Computed values

Crystal  Symmetry  Theory  Energy lowering from the most stable collinear to a spiral spin structure [meV per magnetic atom]  Twist rate of the spin spiral [° per nm]  Angular deviation δθ from collinearity for the nearest twisted spin pair in the magnetic spiral [degrees]  Share of the cost of twisting the spins removed by exchange frustration [%]
MoI3  R-3  r²SCAN+rVV10  0.0  0  0.00  15